Relaxed structures from a DFT study of these cases:
- an N dangling bond (backed by two Si) with Se in place of the N near the interface of SiO2 on Si3N4
- an N dangling bond (backed by two Si) near the interface of SiO2 on Si3N4

They can include metastable forms and reference structures, such as a clean host or a free molecule. Learned potentials proposed many of the starting structures, and made any amorphous part.

A periodic cell (H10N80O75SeSi97, charge +3, net moment 1 μB), relaxed in r2SCAN:
263
Lattice="11.3 0 0 0 11.3 0 0.0291 0.0511 25.4063" pbc="T T T"
O 8.46 8.874 0.009
O 6.318 10.131 0.082
Si 6.919 8.612 0.216
N 1.848 6.471 0.287
Si 3.227 9.666 0.253
O 10.577 10.589 0.287
O 8.999 5.924 0.388
N 10.752 7.869 0.416
Si 9.665 2.26 0.619
O 5.036 5.942 0.798
N 4.219 8.334 0.756
O 11.116 2.949 0.902
N 1.707 9.261 0.856
Si 1.189 2.024 1.009
Si 6.163 4.806 1.069
N 3.829 11.091 1.108
Si 5.581 10.95 1.204
N 8.332 3.092 1.254
Si 3.527 3.821 1.28
Si 10.046 6.625 1.397
N 6.312 1.042 1.627
O 2.617 2.515 1.621
N 5.133 3.511 1.721
N 9.308 0.865 1.781
N 6.667 7.992 1.845
Si 10.672 11.127 1.839
Si 1.585 6.137 1.903
Si 7.837 1.602 2.049
N 11.261 5.525 1.953
N 0.734 0.883 2.176
N 2.767 4.962 2.287
Si 5.031 8.325 2.297
N 7.139 5.285 2.433
Si 1.33 9.191 2.548
Si 5.577 2.18 2.732
N 5.127 10.044 2.66
Si 8.08 3.9 2.755
N 11.015 9.78 2.843
N 9.198 7.076 2.937
H 10.3 9.061 2.911
Si 3.726 11.086 2.912
Si 7.449 6.921 2.952
N 1.54 7.548 3.029
N 7.146 2.541 3.415
Si 11.041 4.632 3.386
H 3.669 6.893 3.523
N 2.389 10.203 3.515
N 4.353 1.271 3.639
N 0.937 3.436 3.676
N 9.536 3.89 3.661
N 4.47 7.49 3.688
Si 0.75 1.712 3.769
Si 2.439 4.262 3.803
H 9.745 1.765 3.871
N 10.486 1.278 4.346
N 11.242 5.987 4.613
Si 9.743 6.711 4.58
N 6.911 7.276 4.611
N 2.495 5.696 4.682
Si 1.395 6.928 4.668
N 1.983 1.169 4.885
N 3.476 3.545 4.968
Si 3.543 1.89 5.1
Si 1.893 10.744 5.11
H 7.612 2.38 5.213
Si 5.309 7.204 5.167
N 8.652 5.502 5.347
Si 9.235 3.948 5.389
Si 10.257 0.292 5.654
N 0.332 10.488 5.717
Si 3.337 5.003 5.934
N 9.327 7.805 5.864
N 8.253 2.66 5.979
N 4.89 5.686 6.048
Si 7.879 6.816 5.979
H 0.052 4.528 6.234
N 1.858 7.723 6.159
N 3.095 10.17 6.224
H 5.632 10.747 6.229
N 8.932 10.68 6.245
N 10.652 3.803 6.309
N 5.092 8.31 6.536
N 4.227 1.562 6.668
Si 3.364 8.529 6.761
Si 9.331 9.104 6.902
Si 4.371 11.137 6.86
N 10.663 1.019 7.181
N 2.197 5.154 7.298
Si 5.847 5.331 7.446
N 7.035 6.615 7.424
Si 0.291 10.841 7.418
Si 7.526 2.537 7.505
Si 10.763 2.657 7.499
N 6.176 3.599 7.609
Si 1.781 6.802 7.676
Si 8.054 10.937 7.744
N 7.734 9.214 7.786
N 6.891 0.926 7.866
Si 6.349 8.19 7.862
Si 4.769 2.602 8.03
N 10.763 9.419 7.981
N 1.605 0.163 8.225
N 3.142 7.666 8.278
N 0.834 2.881 8.466
N 9.247 2.864 8.556
Si 2.03 4.083 8.603
N 4.343 10.803 8.573
N 4.95 5.583 8.849
N 3.449 3.272 8.864
N 0.493 6.961 8.878
Si 5.725 0.391 9.167
N 8.914 11.284 9.219
Si 1.22 1.437 9.303
Si 0.259 8.656 9.285
Si 2.752 10.836 9.33
Si 4.285 7.035 9.423
N 5.589 8.19 9.456
N 5.226 1.901 9.625
H 5.307 5.037 9.625
Si 9.466 1.54 9.719
Se 9.376 4.525 9.776
N 1.792 9.498 9.897
N 1.673 4.846 10.111
Si 0.216 5.74 10.139
N 2.6 1.061 10.314
N 11.097 1.202 10.262
Si 3.741 2.384 10.348
N 6.468 10.678 10.273
Si 8.012 11.248 10.687
Si 5.837 9.169 10.844
H 8.79 7.16 10.917
N 10.922 8.765 10.881
N 8.363 1.671 11.002
N 3.815 6.503 11.003
Si 2.89 5.031 11.325
Si 1.211 9.206 11.476
N 3.649 3.494 11.683
Si 9.94 7.613 11.717
Si 11.261 0.601 11.804
N 11.115 6.291 11.751
O 7.014 8.788 11.924
N 4.417 9.186 11.896
Si 3.746 7.626 12.311
N 8.585 10.873 12.285
N 2.013 8.006 12.425
N 0.895 10.659 12.364
Si 8.757 1.303 12.621
O 2.148 5.392 12.732
N 10.434 1.578 12.889
Si 1.09 6.605 12.916
O 5.569 4.679 12.957
Si 7.348 9.957 13.045
N 5.985 11.069 13.056
Si 4.416 3.556 13.295
N 9.55 8.202 13.275
Si 4.525 10.219 13.342
O 3.17 11.108 13.545
H 10.19 8.934 13.57
O 5.128 2.17 13.659
N 4.63 7.023 13.718
O 7.745 1.776 13.769
O 7.425 6.743 13.828
Si 5.993 5.932 13.903
Si 1.637 10.743 13.932
Si 6.267 1.134 14.057
O 1.127 3.03 14.185
Si 11.282 1.917 14.328
O 0.726 6.859 14.481
Si 8.363 7.923 14.502
O 3.477 3.827 14.626
O 0.753 0.532 14.689
O 1.439 9.386 14.723
N 7.49 9.42 14.668
N 4.756 9.501 14.907
Si 4.445 7.861 15.229
O 6.194 5.158 15.317
O 10.213 2.347 15.408
Si 2.16 3.287 15.447
O 6.228 0.475 15.539
Si 1.45 7.953 15.474
Si 6.188 10.126 15.69
O 2.971 7.522 15.771
O 9.101 7.71 15.913
O 2.362 1.847 16.229
O 5.567 7.379 16.311
O 1.407 4.317 16.485
Si 6.279 5.96 16.721
O 10.41 5.724 16.86
O 0.776 8.179 16.908
Si 10.2 2.016 16.993
O 8.709 1.504 17.227
Si 9.248 6.78 17.239
O 0.053 0.953 17.326
O 6.09 9.891 17.291
Si 1.66 0.875 17.398
O 7.755 6.134 17.356
O 1.937 10.549 17.445
Si 0.142 4.655 17.497
O 5.399 5.107 17.724
O 10.552 3.345 17.81
Si 1.192 9.233 18.098
O 4.645 2.754 18.325
Si 7.898 1.764 18.591
O 7.221 3.233 18.572
O 9.625 7.535 18.633
O 6.772 0.665 18.737
O 2.239 1.555 18.744
Si 5.744 3.885 18.713
O 11.073 9.712 18.715
Si 5.78 10.724 18.665
O 4.324 0.114 18.783
O 0.601 5.203 18.931
Si 3.811 1.618 19.127
O 2.079 8.395 19.19
Si 9.951 8.865 19.525
O 8.982 1.509 19.751
O 8.544 9.614 19.767
O 6.004 9.808 19.987
O 5.695 4.594 20.157
O 3.851 6.579 20.21
Si 0.751 5.004 20.53
Si 2.518 7.481 20.478
O 3.946 2.123 20.652
O 1.843 3.82 20.716
Si 7.366 9.847 20.872
O 1.346 6.457 20.994
O 10.596 8.756 21.028
Si 4.839 5.607 21.075
Si 8.933 0.999 21.281
O 10.666 4.561 21.318
Si 3.147 3.249 21.487
O 7.64 11.321 21.541
O 10.217 0.077 21.621
O 2.915 8.497 21.696
O 3.984 4.555 21.978
O 5.832 6.503 21.971
O 7.319 8.695 22.017
O 8.944 2.419 22.075
Si 10.829 9.968 22.107
O 1.108 10.287 22.349
Si 10.055 3.545 22.464
O 2.685 2.434 22.784
Si 6.865 7.372 22.84
Si 2.195 9.241 22.916
O 11.291 2.645 22.977
O 8.146 6.465 23.267
O 10.132 9.442 23.474
Si 1.42 2.898 23.632
O 1.469 4.579 23.742
O 9.392 4.309 23.75
O 1.305 8.168 23.761
O 3.723 6.526 23.952
O 3.237 9.859 24.035
Si 8.372 5.357 24.435
N 6.175 7.756 24.382
Si 2.58 5.478 24.518
H 9.564 1.798 24.67
O 1.534 1.84 24.87
O 6.948 4.767 25.015
O 3.43 4.238 25.143
Si 4.753 7.128 25.071
Si 10 9.274 25.059
Si 1.098 7.977 25.338

A periodic cell (H10N80O75SeSi97, charge +1, net moment 1 μB), relaxed in r2SCAN:
263
Lattice="11.3 0 0 0 11.3 0 0.0291 0.0511 25.4063" pbc="T T T"
O 6.29 10.134 0.132
Si 6.86 8.616 0.239
N 1.798 6.479 0.326
Si 3.195 9.729 0.304
O 10.496 10.58 0.31
O 8.979 5.889 0.372
N 10.705 7.86 0.419
Si 9.622 2.23 0.64
O 4.96 5.935 0.786
N 4.175 8.368 0.813
O 11.059 2.942 0.927
N 1.656 9.265 0.87
Si 1.133 2.014 1.038
Si 6.088 4.808 1.05
N 3.754 11.144 1.087
N 8.267 3.065 1.199
Si 3.457 3.827 1.302
Si 5.485 10.899 1.266
Si 10.002 6.609 1.395
N 6.232 1.033 1.585
O 2.535 2.538 1.657
N 5.066 3.513 1.701
N 9.249 0.86 1.818
N 6.623 7.962 1.836
Si 1.533 6.136 1.942
Si 10.61 11.112 1.866
Si 7.748 1.578 2.015
N 11.213 5.51 1.964
N 0.656 0.88 2.206
N 2.714 4.963 2.331
N 7.09 5.272 2.396
Si 5.021 8.41 2.369
Si 1.292 9.185 2.564
Si 5.499 2.157 2.693
Si 8.019 3.876 2.696
N 5.193 10.05 2.797
Si 7.392 6.903 2.934
N 9.146 7.061 2.918
H 10.257 9.044 2.944
N 10.968 9.763 2.853
Si 3.745 11.014 2.875
N 1.48 7.538 3.068
N 7.069 2.546 3.354
Si 10.977 4.602 3.39
H 3.638 6.864 3.466
N 2.371 10.177 3.503
N 4.293 1.265 3.626
N 9.468 3.85 3.617
N 0.872 3.418 3.719
N 4.411 7.471 3.694
Si 0.692 1.689 3.814
Si 2.378 4.236 3.838
H 9.668 1.569 3.9
N 10.454 1.265 4.45
N 11.178 5.964 4.62
Si 9.671 6.674 4.556
N 6.843 7.276 4.598
N 2.421 5.657 4.737
Si 1.343 6.904 4.705
N 1.936 1.133 4.906
N 3.418 3.508 4.995
Si 3.51 1.846 5.099
Si 1.889 10.704 5.083
H 7.329 2.417 5.15
N 8.521 5.478 5.233
Si 5.248 7.158 5.157
Si 9.029 3.881 5.314
N 0.332 10.375 5.678
Si 10.292 0.28 5.776
N 8.003 2.644 5.895
N 9.268 7.747 5.861
Si 3.295 4.96 5.966
N 4.852 5.64 6.048
Si 7.805 6.779 5.953
H 11.096 4.546 6.056
N 1.849 7.687 6.207
N 3.076 10.131 6.224
N 10.379 3.877 6.326
N 8.934 10.659 6.289
H 5.547 10.649 6.405
N 5.067 8.243 6.555
N 4.162 1.52 6.689
Si 3.353 8.516 6.777
Si 9.3 9.054 6.902
Si 4.282 11.116 6.967
N 10.776 0.839 7.307
N 2.25 5.149 7.384
N 6.993 6.525 7.419
Si 0.381 10.604 7.377
Si 7.432 2.43 7.49
Si 5.786 5.243 7.455
N 6.059 3.513 7.652
Si 1.839 6.785 7.726
N 7.702 9.132 7.751
Si 7.982 10.864 7.756
N 6.789 0.829 7.907
Si 6.339 8.11 7.874
Si 10.29 3.632 7.959
N 10.773 9.267 7.969
Si 4.654 2.534 8.097
N 1.657 0.168 8.154
N 0.584 3.132 8.338
N 3.182 7.671 8.315
Si 0.568 1.447 8.441
N 8.963 2.608 8.392
Si 1.949 4.069 8.671
N 4.227 10.817 8.696
N 3.256 3.09 8.907
N 4.896 5.52 8.873
N 0.646 6.978 8.988
Si 5.665 0.351 9.24
N 8.887 11.131 9.19
Si 0.252 8.64 9.343
Se 9.585 5.217 9.437
Si 4.307 7.004 9.463
N 5.627 8.133 9.483
Si 2.621 10.95 9.457
Si 9.43 1.418 9.576
H 5.273 4.969 9.637
N 5.092 1.841 9.706
N 1.717 9.538 9.903
N 11.104 1.218 9.979
N 1.683 4.817 10.217
Si 0.312 5.834 10.298
N 6.478 10.64 10.299
Si 3.579 2.291 10.444
N 2.424 0.986 10.677
Si 8.059 11.174 10.685
N 10.922 8.689 10.93
Si 5.881 9.137 10.865
N 8.456 1.585 10.956
N 3.852 6.5 11.052
H 8.786 7.094 11.211
Si 0.66 0.852 11.404
Si 2.938 5.019 11.396
Si 1.201 9.214 11.511
N 3.685 3.478 11.73
N 11.204 6.289 11.922
Si 9.995 7.583 11.867
N 4.478 9.191 11.921
O 7.06 8.756 11.95
N 8.716 10.773 12.237
Si 3.788 7.652 12.346
N 0.967 10.679 12.309
N 2.062 8.022 12.445
Si 9.092 1.192 12.486
N 10.798 1.612 12.598
O 2.256 5.416 12.825
O 5.618 4.77 12.941
Si 1.195 6.629 13.015
Si 7.45 9.961 13.025
N 6.102 11.089 13.036
Si 4.551 3.561 13.282
Si 4.625 10.271 13.331
N 9.667 8.208 13.416
O 3.278 11.158 13.536
O 5.431 2.265 13.602
O 8.057 1.663 13.667
H 10.264 8.99 13.667
N 4.677 7.074 13.773
Si 1.721 10.766 13.839
Si 6.04 5.986 13.933
O 7.483 6.792 13.918
Si 6.527 1.167 13.97
Si 0.126 1.909 14.146
O 1.226 3.084 14.18
O 0.908 0.576 14.643
O 3.622 3.763 14.637
O 0.879 6.89 14.583
Si 8.427 7.98 14.578
O 1.555 9.439 14.713
N 7.583 9.48 14.673
N 4.864 9.572 14.909
O 10.269 2.225 15.204
O 6.228 5.172 15.332
Si 4.548 7.943 15.27
Si 2.262 3.3 15.43
O 6.406 0.56 15.483
Si 1.568 8.043 15.517
Si 6.296 10.221 15.658
O 3.089 7.651 15.882
O 9.105 7.81 16.028
O 2.437 1.879 16.246
O 5.682 7.422 16.331
O 1.529 4.37 16.456
Si 6.357 5.98 16.729
Si 10.241 2.021 16.806
O 10.517 5.815 16.824
O 0.826 8.256 16.919
O 8.746 1.571 17.148
O 0.085 0.988 17.265
Si 9.316 6.798 17.27
O 6.157 9.979 17.26
Si 1.691 0.918 17.382
Si 0.217 4.684 17.409
O 7.846 6.091 17.36
O 1.967 10.596 17.497
O 10.578 3.39 17.562
O 5.471 5.154 17.754
Si 1.214 9.284 18.13
O 4.683 2.808 18.36
Si 7.973 1.805 18.541
O 7.279 3.27 18.587
Si 5.829 10.79 18.635
O 6.832 0.721 18.713
O 2.258 1.603 18.74
Si 5.8 3.923 18.736
O 9.69 7.503 18.692
O 11.081 9.732 18.745
O 4.371 0.179 18.763
O 0.607 5.13 18.898
Si 3.828 1.665 19.13
O 2.09 8.429 19.218
Si 9.981 8.857 19.558
O 9.06 1.502 19.693
O 8.556 9.578 19.78
O 6.026 9.853 19.948
O 5.726 4.619 20.186
O 3.831 6.571 20.209
Si 0.737 4.99 20.502
Si 2.504 7.482 20.488
O 3.936 2.134 20.671
O 1.834 3.821 20.726
O 1.313 6.455 20.947
Si 7.367 9.853 20.863
Si 4.83 5.619 21.085
O 10.616 8.755 21.059
Si 8.965 1.003 21.23
O 10.645 4.564 21.282
Si 3.131 3.255 21.509
O 7.664 11.339 21.492
O 10.238 0.08 21.606
O 2.889 8.468 21.728
O 8.941 2.425 22.014
O 3.979 4.559 21.98
O 5.792 6.54 21.976
O 7.268 8.725 22.024
Si 10.835 9.976 22.134
Si 10.028 3.56 22.44
O 1.112 10.284 22.376
O 2.654 2.459 22.809
Si 6.807 7.409 22.871
O 11.265 2.675 22.972
Si 2.179 9.217 22.958
O 8.094 6.499 23.278
O 10.109 9.467 23.485
Si 1.385 2.93 23.657
O 9.32 4.322 23.695
O 1.423 4.615 23.734
O 1.256 8.154 23.777
O 3.66 6.552 23.98
O 3.211 9.828 24.064
Si 8.316 5.362 24.424
N 6.101 7.779 24.393
Si 2.523 5.504 24.547
H 9.566 1.756 24.688
O 1.473 1.868 24.887
O 6.888 4.783 24.994
Si 4.68 7.173 25.116
Si 9.946 9.262 25.07
O 3.337 4.24 25.163
Si 1.059 7.989 25.365
O 8.433 8.879 25.363

A periodic cell (H10N80O75SeSi97, charge +1, net moment 1 μB), relaxed in r2SCAN:
263
Lattice="11.3 0 0 0 11.3 0 0.0291 0.0511 25.4063" pbc="T T T"
O 6.323 10.125 0.138
N 1.834 6.475 0.307
Si 6.895 8.608 0.253
Si 3.23 9.727 0.3
O 10.543 10.571 0.281
O 9.001 5.904 0.384
N 10.74 7.853 0.42
Si 9.652 2.235 0.616
O 4.999 5.931 0.794
N 4.211 8.366 0.816
O 11.099 2.933 0.889
N 1.69 9.263 0.857
Si 1.176 2.006 1.002
Si 6.13 4.806 1.066
N 3.788 11.141 1.082
N 8.311 3.073 1.209
Si 3.502 3.821 1.28
Si 5.519 10.899 1.268
Si 10.038 6.607 1.408
N 6.27 1.032 1.578
O 2.58 2.53 1.615
N 5.107 3.509 1.702
N 9.281 0.851 1.765
Si 10.648 11.112 1.837
Si 1.572 6.133 1.924
N 6.662 7.957 1.852
Si 7.789 1.577 2.002
N 11.253 5.506 1.953
N 0.71 0.866 2.159
N 2.755 4.958 2.301
N 7.128 5.264 2.415
Si 5.058 8.41 2.378
Si 1.323 9.185 2.55
Si 5.542 2.152 2.694
Si 8.063 3.871 2.718
N 10.998 9.764 2.832
N 5.223 10.053 2.8
N 9.188 7.047 2.94
H 10.286 9.044 2.922
Si 3.77 11.013 2.871
Si 7.434 6.896 2.954
N 1.516 7.538 3.042
N 7.117 2.528 3.362
Si 11.027 4.604 3.384
H 3.708 6.844 3.489
N 2.393 10.176 3.499
N 4.322 1.268 3.612
N 9.516 3.863 3.626
N 0.922 3.409 3.674
N 4.461 7.48 3.709
Si 0.738 1.68 3.764
H 9.718 1.666 3.826
Si 2.421 4.241 3.814
N 10.472 1.222 4.32
N 11.236 5.957 4.613
Si 9.735 6.672 4.584
N 6.904 7.233 4.62
N 2.48 5.673 4.695
Si 1.388 6.909 4.68
N 1.964 1.136 4.879
N 3.447 3.519 4.985
Si 3.531 1.859 5.075
H 7.508 2.393 5.13
Si 1.9 10.706 5.083
Si 5.3 7.175 5.176
N 8.646 5.463 5.333
Si 9.187 3.888 5.353
Si 10.268 0.233 5.632
N 0.34 10.406 5.682
N 8.166 2.621 5.893
N 9.325 7.762 5.874
Si 3.313 4.979 5.951
Si 7.875 6.769 5.982
N 4.87 5.658 6.068
H 11.29 4.467 6.223
N 1.861 7.698 6.176
N 3.093 10.141 6.219
N 8.937 10.639 6.25
H 5.617 10.707 6.205
N 10.598 3.734 6.276
N 5.101 8.281 6.548
N 4.208 1.531 6.654
Si 3.372 8.506 6.761
Si 4.372 11.112 6.847
Si 9.342 9.066 6.909
N 10.74 0.967 7.114
N 2.173 5.144 7.318
N 7.032 6.565 7.428
Si 0.323 10.803 7.378
Si 7.546 2.467 7.473
Si 10.663 2.602 7.488
Si 5.843 5.275 7.451
N 6.165 3.547 7.598
Si 1.786 6.794 7.702
Si 8.04 10.89 7.743
N 6.852 0.853 7.85
N 7.744 9.163 7.789
Si 6.36 8.146 7.859
Si 4.747 2.579 8.008
N 10.782 9.399 7.98
N 1.614 0.144 8.213
N 3.162 7.649 8.285
N 9.101 2.631 8.373
N 0.76 2.877 8.46
Si 1.973 4.066 8.615
N 4.336 10.779 8.571
N 3.406 3.247 8.841
N 4.958 5.551 8.868
N 0.532 6.98 8.921
Si 5.717 0.371 9.15
N 8.898 11.219 9.224
Si 1.181 1.425 9.264
Si 0.274 8.66 9.296
Si 2.753 10.84 9.323
Si 4.302 7.016 9.422
N 5.611 8.165 9.466
Si 9.398 1.529 9.647
N 5.194 1.878 9.612
H 5.333 5.018 9.645
N 1.817 9.499 9.909
Se 9.536 4.723 10.012
N 1.671 4.852 10.134
N 11.048 1.17 10.212
Si 0.208 5.78 10.209
N 2.559 1.067 10.311
Si 3.715 2.38 10.324
N 6.45 10.675 10.288
Si 8.007 11.228 10.675
Si 5.853 9.161 10.839
N 10.944 8.795 10.901
N 8.334 1.66 10.972
N 3.829 6.517 11.015
H 8.795 7.227 11.059
Si 2.895 5.046 11.321
Si 1.236 9.225 11.483
N 3.663 3.504 11.672
Si 11.256 0.603 11.754
N 11.186 6.374 11.847
Si 9.986 7.659 11.786
O 7.019 8.795 11.947
N 4.443 9.197 11.903
Si 3.77 7.644 12.315
N 8.593 10.881 12.282
N 0.901 10.683 12.363
N 2.06 8.06 12.476
Si 8.759 1.315 12.579
O 2.205 5.431 12.758
N 10.441 1.587 12.853
O 5.585 4.709 12.966
Si 1.153 6.65 12.965
Si 7.359 9.98 13.045
N 5.997 11.093 13.064
Si 4.428 3.578 13.27
N 9.596 8.259 13.347
Si 4.539 10.239 13.332
O 3.184 11.13 13.542
O 7.766 1.796 13.749
O 5.149 2.203 13.659
N 4.654 7.048 13.74
H 10.237 8.976 13.671
Si 6.015 5.959 13.913
O 7.448 6.779 13.869
Si 1.646 10.773 13.916
Si 6.287 1.164 14.044
O 1.121 3.058 14.173
Si 11.28 1.934 14.286
O 0.796 6.888 14.537
Si 8.381 7.973 14.529
O 3.487 3.838 14.614
O 0.767 0.568 14.678
N 7.501 9.464 14.681
O 1.457 9.439 14.758
N 4.772 9.537 14.911
Si 4.479 7.897 15.24
O 6.216 5.175 15.326
O 10.211 2.355 15.377
Si 2.164 3.309 15.422
O 6.244 0.522 15.538
Si 1.494 8.006 15.505
Si 6.2 10.172 15.684
O 3.015 7.587 15.824
O 9.089 7.774 15.964
O 2.368 1.875 16.22
O 5.603 7.406 16.323
O 1.417 4.339 16.47
Si 6.305 5.981 16.725
O 10.428 5.768 16.845
O 0.797 8.217 16.931
Si 10.2 2.047 16.962
O 8.71 1.543 17.218
O 0.055 0.993 17.322
Si 9.262 6.809 17.254
O 6.096 9.933 17.288
Si 1.663 0.914 17.392
O 7.78 6.137 17.37
Si 0.151 4.686 17.474
O 1.936 10.589 17.47
O 5.426 5.13 17.733
O 10.543 3.384 17.77
Si 1.193 9.272 18.122
O 4.667 2.782 18.33
Si 7.917 1.785 18.597
O 7.242 3.257 18.607
O 6.78 0.696 18.739
O 2.249 1.6 18.734
Si 5.763 3.914 18.729
O 9.646 7.541 18.657
O 11.064 9.74 18.727
Si 5.788 10.755 18.666
O 4.332 0.149 18.786
O 0.604 5.218 18.915
Si 3.818 1.653 19.127
O 2.079 8.437 19.214
Si 9.957 8.877 19.546
O 9.01 1.495 19.738
O 8.54 9.608 19.784
O 6.007 9.835 19.984
O 5.697 4.626 20.168
O 3.839 6.598 20.207
Si 0.743 5.022 20.518
Si 2.511 7.505 20.494
O 3.945 2.157 20.652
O 1.843 3.846 20.696
Si 7.36 9.855 20.888
O 1.331 6.477 20.979
O 10.61 8.763 21.037
Si 4.831 5.639 21.084
Si 8.949 1.002 21.279
O 10.654 4.578 21.29
Si 3.136 3.277 21.489
O 7.645 11.337 21.533
O 10.224 0.075 21.629
O 2.908 8.501 21.717
O 8.947 2.433 22.046
O 3.975 4.58 21.975
O 5.815 6.54 21.97
O 7.292 8.715 22.034
Si 10.836 9.967 22.134
O 1.113 10.284 22.37
Si 10.046 3.568 22.453
O 2.666 2.459 22.774
Si 6.832 7.398 22.881
O 11.29 2.679 22.954
Si 2.195 9.233 22.958
O 8.119 6.485 23.276
O 10.118 9.432 23.476
Si 1.41 2.929 23.64
O 9.362 4.331 23.716
O 1.459 4.612 23.723
O 1.282 8.157 23.768
O 3.703 6.554 23.976
O 3.236 9.836 24.057
Si 8.347 5.366 24.44
N 6.137 7.771 24.403
Si 2.565 5.501 24.535
H 9.573 1.782 24.658
O 1.512 1.854 24.852
O 6.923 4.78 25.004
O 3.389 4.237 25.139
Si 4.714 7.168 25.125
Si 9.977 9.248 25.068
Si 1.093 7.986 25.359
O 8.466 8.875 25.377
